First-principles data

Calculations on rock-salt YBi in Fm-3m with r2SCAN+rVV10 yield an E_form of -1.14 eV per atom. Experimentally, it has a formation enthalpy of -44 kcal/mol (NaCl type).
Calculations on Ta2NiO6 in #150 with r2SCAN+U yield an E_form of -2.79 eV per atom.
Calculations on InSbS3 in Pnma with r2SCAN+rVV10 yield an E_form of -0.52 eV per atom.
Calculations on Au5Si3 in Pnc2 with r2SCAN yield an E_form of 0.02 eV per atom.